Simulation summary

We ran PET-MAD-S 1.6 (machine-learned potential) on NbAlMg4O8 (space group F-43m) and found that its volume is 10 Å³ per atom.
When SrP4 (space group P21/c) is calculated with PET-OMAD-S (machine-learned potential), the bulk modulus is 43 GPa.
When HfTe2 (space group R-3m) is calculated with r2SCAN+D3(BJ) (remark: without LO-TO splitting), the highest zone-center phonon frequency is 182 cm⁻¹.
We ran r²SCAN on Pt5Ca (space group P6/mmm) and found that its volume is 18 Å³ per atom.